amorphous InGaZnO4 (cooled at 270 K/ps), O atom (neighbours Ga at 1.88 Å (which has 4 O), Ga at 2.04 Å (5 O), In at 2.22 Å (6 O), In at 2.49 Å (5 O)), defect-free, quenched sample 5, rearranged to a lower form, 1 eV broadening, energy scale calibrated to ZnO's measured peak | r²SCAN with half a core hole (remark: not checked against measurements; a learned potential made the glass) | peak cross-section of the O K-edge absorption (1st of 3 peaks): 1.09 Mb | peak cross-section of the O K-edge absorption (2nd of 3 peaks): 0.94 Mb | peak cross-section of the O K-edge absorption (3rd of 3 peaks): 0.79 Mb